First-principles data

Within r2SCAN, Ni₆PtSi (No. 225) is found to have an E_form of -0.21 eV/atom.

Within r2SCAN, ScTi₂N (No. 65) is found to have an E_form of -1.02 eV/atom.

Cu₂Ti₃O₈ (No. 12) was studied in r²SCAN+U+rVV10, where its E_form equals -2.45 eV/atom.

Within r2SCAN, CsTi2W5Si14N28 (Pm) is found to have an E_form of -1.13 eV/atom.

Within r2SCAN, Ti₃Al₂Si₄ (No. 38) is found to have an E_form of -0.53 eV/atom.

Within r2SCAN, Pt₅SnP (No. 123) is found to have an E_form of -0.41 eV/atom.

NaGe₁₀MoTe₈Se₄ (No. 156) was studied in r²SCAN+rVV10, where its E_form equals -0.17 eV/atom.

Bi₂GeTe₅ (No. 2) was studied in r²SCAN+rVV10, where its E_form equals -0.08 eV/atom.

Ga₂AlSe₃ (No. 162) was studied in r²SCAN+rVV10, where its E_form equals -0.71 eV/atom.

Mg₅TeSe₃S (No. 1) was studied in r2SCAN, where its E_form equals -1.41 eV/atom.

Zn₁₂As₇Te₂ (No. 12) was studied in r2SCAN, where its E_form equals -0.26 eV/atom.

Within r²SCAN+rVV10, Zn4Sb2Te3 (P-4m2) is found to have an E_form of -0.33 eV/atom.